First-principles data

At the RPBE level, the Ca-Pd compound CaPd5 [P6/mmm, No. 191] (remark: not checked against measurements) shows a ħ²ω_p² (Drude, E ∥ a) of 18.5 eV² and a cc component of the squared intraband plasma frequency, (ħω_p,cc)² of 28.6 eV².
At the PBEsol level, D022 VNi3 [I4/mmm] (remark: not checked against measurements) shows a ħ²ω_p² (Drude, E ∥ a) of 14.9 eV² and a cc component of the squared intraband plasma frequency, (ħω_p,cc)² of 14.9 eV².
According to RPBE, rock-salt TaC [Fm-3m] (remark: not checked against measurements) has a square of the Drude plasma energy, (ħω_p)² of 65.8 eV².
At the RPBE level, Ni2ScAl [Fm-3m] (remark: not checked against measurements) shows a square of the Drude plasma energy, (ħω_p)² of 27.1 eV².